Calculated properties

Ba2Cu3 (R-3m) / MACE-MPA-0 (machine-learned potential) / VRH shear modulus G: 13.15 GPa / E_Hill: 33.80 GPa / elastic stiffness c11: 43.45 GPa / elastic stiffness c12: 19.91 GPa / elastic stiffness c13: 17.90 GPa / elastic stiffness c33: 38.18 GPa
SrCaMgS3 (C2/c) / DFT-HSE06 / mean atomic volume: 23 Å³ per atom